{"formula": "YInS2", "sg": "R-3m", "xc": "r²SCAN with spin-orbit coupling", "r²SCAN spin-splitting energy ΔE at the VBM [meV]": 0.000, "r2SCAN Rashba coefficient α_R at the valence band maximum [eV Å]": 0.00, "r2SCAN spin splitting at the conduction band minimum [meV]": 0.000, "Rashba coupling strength α_R at the bottom of the conduction band in r2SCAN [eV Å]": 0.00, "r2SCAN VBM valley splitting [meV]": 0.000}
{"formula": "ordered GeAs0.75P1.25", "sg": "Cm, no. 8", "xc": "optB86b-vdW", "total magnetic moment per atom [μB/atom]": 0.00}
{"formula": "BiPo", "sg": "P-3m1", "xc": "r2SCAN meta-GGA", "remark": "only rough, in a semimetal", "principal plasma energy ratio ħω_p,mid/ħω_p,max": 1}
{"formula": "BaNi2Ge2", "sg": "Pnma", "xc": "r2SCAN meta-GGA", "minimum plasma energy ħω_p over all directions [eV]": 2.00, "largest principal plasma frequency [eV]": 2.98, "rms Fermi velocity [10⁵ m/s]": 3.40, "ρλ [10⁻¹⁶ Ω m²]": 34.6, "best-axis resistivity scaling figure of merit ρ_0 × λ [10⁻¹⁶ Ω m²]": 27.4, "ρ × λ (worst-case axis) [10⁻¹⁶ Ω m²]": 43.1}
{"formula": "CsSb2", "sg": "C2/m, no. 12", "xc": "r²SCAN+rVV10", "total magnetic moment per atom [μB/atom]": 0.00}
{"formula": "MoSeS", "sg": "P-6m2, no. 187", "xc": "r2SCAN meta-GGA", "ε_∞ (r2SCAN)": 13.25}
{"formula": "Ag2Sc", "sg": "I4/mmm, no. 139", "xc": "DFT (PBEsol)", "total magnetic moment per atom [μB/atom]": 0.00}
{"formula": "NbCd2AgF6", "sg": "R-3, no. 148", "xc": "r²SCAN, from the optical spectrum", "plasma frequency of the conduction electrons [eV]": 4.83}
{"formula": "Al3CoSc3Ge2", "sg": "P-62m, no. 189", "xc": "anisotropic Eliashberg theory in PBEsol", "T_c obtained by solving the anisotropic Eliashberg equations [K]": 0.0}
{"formula": "NiCo3Ca2B4", "sg": "C222, no. 21", "xc": "r²SCAN, from the optical spectrum", "plasma frequency of the conduction electrons [eV]": 3.54}
{"formula": "Zr7ZnP8", "sg": "Fm-3m", "xc": "r2SCAN meta-GGA", "total magnetic moment per atom [μB/atom]": 0.00}
{"formula": "CaIr3B4", "sg": "P63/m", "xc": "DFT (PBEsol)", "volumetric mass density [g/cm³]": 12.56, "Fermi-level density of states [per eV per atom]": 0.26}